First-principles data

At the DFT-r2SCAN level, one additional Cl atom incorporated in an amorphous Ta4N5 matrix (mean over cells, at the most stable site) (remark: a most stable site has a host atom moved to another place, and a lower one may have been missed; a learned potential made the glass) shows a CN(Cl) of 5.